compound	case	functional	remark	result
CH2CH2I adsorbate on the Ir(111) slab with a pre-existing adlayer of 1.9 Cp rings/nm²	1.61 nm² surface supercell	r2SCAN+rVV10//rev-vdW-DF2	the same calculation in rev-vdW-DF2 missed its lab check on clean surfaces; the layer has a lower arrangement that the search missed; the clean surface's cell may differ in width	shift in adsorption energy vs. the clean surface (positive if weaker) 0.25 eV
beta-silicon nitride	Rh replacing Si, charge -2, spin 3/2, about Cs symmetry, nucleus: N with 2 Si at 1.64 to 1.65 Å and 1 Rh at 2.00 Å, 2.0 Å from the atom with the most spin	DD-PBE0 on HSE06 geometries	-	isotropic part of the nitrogen-14 hyperfine tensor 7.32 MHz; nitrogen-14 anisotropic hyperfine parameter (A∥ − a)/2 -1.34 MHz; ¹⁴N quadrupole coupling constant e²qQ/h -1.26 MHz; atomic spin population (Voronoi partitioning) 0.182 electrons